{"formula": "single Cl atom inserted into amorphous TaN", "case": "averaged over supercells, most stable site in each", "xc": "r²SCAN", "remark": "a most stable site has a host atom moved to another place, and a lower one may have been missed; a learned potential made the glass", "distance from Cl to the nearest host atom [Å]": 2.43, "coordination number of Cl": 6.3}